DFT results

We ran DFT (r2SCAN) on Ca and Zr co-doped wurtzite AlN (16.7% and 16.7% of cation sites, respectively) ((0001) film, in-plane biaxial strain +3%, a single quasi-random Al₃₂Ca₈Zr₈N₄₈ configuration) (remark: the same calculation in r2SCAN+rVV10 missed its lab check) and found that its in-plane optical dielectric constant (perpendicular to c) is 5.14 and its optical dielectric constant along the c-axis is 5.30.
When Zn and Hf co-doped wurtzite GaN (16.7% and 16.7% of cation sites, respectively) ((0001) film, in-plane biaxial strain -2%, a single quasi-random Ga₃₂Zn₈Hf₈N₄₈ configuration) is calculated with DFT (r2SCAN) (remark: the same calculation in r2SCAN+rVV10 missed its lab check), the in-plane optical dielectric constant (perpendicular to c) is 5.83 and the optical dielectric constant along the c-axis is 6.09.
When wurtzite AlN with Sb on 8.33% of the cation sites (stress-free, one quasi-random Al44Sb4N48 cell) is calculated with DFT (r2SCAN) (remark: the same calculation in r2SCAN+rVV10 missed its lab check), the in-plane optical dielectric constant (perpendicular to c) is 4.97 and the optical dielectric constant along the c-axis is 5.12.
When Be and Ti co-doped wurtzite GaN (16.7% and 16.7% of cation sites, respectively) (0 GPa, Ga₃₂Be₈Ti₈N₄₈ quasirandom supercell, single configuration) is calculated with DFT (r2SCAN) (remark: the same calculation in r2SCAN+rVV10 missed its lab check), the in-plane optical dielectric constant (perpendicular to c) is 5.93 and the optical dielectric constant along the c-axis is 6.19.
When Be and Ti co-doped wurtzite GaN (12.5% and 12.5% of cation sites, respectively) (0 GPa, Ga₃₆Be₆Ti₆N₄₈ quasirandom supercell, single configuration) is calculated with r2SCAN+rVV10 (remark: this method missed its lab check), the in-plane optical dielectric constant (perpendicular to c) is 5.81 and the optical dielectric constant along the c-axis is 6.08.
We ran DFT (r2SCAN) on wurtzite AlN with Sc on 16.7% of the cation sites, with the dopants filling adjacent basal planes in turn (stress-free, Al40Sc8N48 cell) (remark: the same calculation in r2SCAN+rVV10 missed its lab check) and found that its in-plane optical dielectric constant (perpendicular to c) is 4.64 and its optical dielectric constant along the c-axis is 4.71.
We ran DFT (LDA) on wurtzite ZnO containing 16.7 at.% strontium relative to total cations (0 GPa, Zn₄₀Sr₈O₄₈ quasirandom supercell, single configuration) (remark: the same calculation in r2SCAN+rVV10 missed its lab check) and found that its in-plane optical dielectric constant (perpendicular to c) is 4.63 and its optical dielectric constant along the c-axis is 4.68.
When AlN (wurtzite, overall cation-site occupancy: Mg 12.5%, Zr 12.5%, dopants in full columns along c) (Al₃₆Mg₆Zr₆N₄₈ cell at its equilibrium lattice parameters) is calculated with hybrid DFT (HSE06) (remark: the same calculation in r2SCAN+rVV10 missed its lab check), the in-plane optical dielectric constant (perpendicular to c) is 4.55 and the optical dielectric constant along the c-axis is 4.73.
We ran DFT (r2SCAN) on wurtzite AlN with Mg on 2.08% of the cation sites and O on 2.08% of the anion sites (stress-free, one quasi-random Al47MgN47O cell) (remark: the same calculation in r2SCAN+rVV10 missed its lab check) and found that its in-plane optical dielectric constant (perpendicular to c) is 4.15 and its optical dielectric constant along the c-axis is 4.34.
When wurtzite AlN containing 33.3 at.% gallium relative to total cations (0 GPa, Al₃₂Ga₁₆N₄₈ quasirandom supercell, single configuration) is calculated with DFT (PBEsol) (remark: the same calculation in r2SCAN+rVV10 missed its lab check), the in-plane optical dielectric constant (perpendicular to c) is 4.92 and the optical dielectric constant along the c-axis is 5.12.
When wurtzite Al0.67Sc0.33N with Mg on 4.17% of the cation sites and Ti on 4.17% of the cation sites (stress-free, one quasi-random Al28Sc16Ti2Mg2N48 cell) is calculated with hybrid DFT (HSE06) (remark: the same calculation in r2SCAN+rVV10 missed its lab check), the in-plane optical dielectric constant (perpendicular to c) is 4.86 and the optical dielectric constant along the c-axis is 5.14.
We ran DFT (r2SCAN) on wurtzite Al₀.₆₇Sc₀.₃₃N containing 8.33 at.% lanthanum relative to total cations ((0001) film, in-plane biaxial strain +2%, a single quasi-random Al₂₈Sc₁₆La₄N₄₈ configuration) (remark: the same calculation in r2SCAN+rVV10 missed its lab check) and found that its in-plane optical dielectric constant (perpendicular to c) is 5.45 and its optical dielectric constant along the c-axis is 5.61.
We ran r2SCAN+rVV10 on wurtzite Al₀.₆₇Sc₀.₃₃N containing 16.7 at.% gallium relative to total cations (0 GPa, Al₂₄Sc₁₆Ga₈N₄₈ quasirandom supercell, single configuration) (remark: this method missed its lab check) and found that its in-plane optical dielectric constant (perpendicular to c) is 5.16 and its optical dielectric constant along the c-axis is 5.39.
When Na and In co-doped wurtzite ZnO (4.17% and 4.17% of cation sites, respectively) (0 GPa, Zn₄₄Na₂In₂O₄₈ quasirandom supercell, single configuration) is calculated with DFT (r2SCAN) (remark: the same calculation in r2SCAN+rVV10 missed its lab check), the in-plane optical dielectric constant (perpendicular to c) is 4.35 and the optical dielectric constant along the c-axis is 4.40.
When Al₀.₆₇Sc₀.₃₃N (wurtzite, compensated vacancies, cation sites 2.08% vacant, N sites 2.08% vacant) (0 GPa, Al₃₁Sc₁₆N₄₇ quasirandom supercell, single configuration) is calculated with r2SCAN+rVV10 (remark: this method missed its lab check), the in-plane optical dielectric constant (perpendicular to c) is 5.03 and the optical dielectric constant along the c-axis is 5.31.
When hexagonal wurtzite AlN with a cation-site Ca fraction of 8.33% and an anion-site O fraction of 8.33% (0 GPa, Al₄₄Ca₄N₄₄O₄ quasirandom supercell, single configuration) is calculated with DFT (LDA) (remark: the same calculation in r2SCAN+rVV10 missed its lab check), the in-plane optical dielectric constant (perpendicular to c) is 4.48 and the optical dielectric constant along the c-axis is 4.68.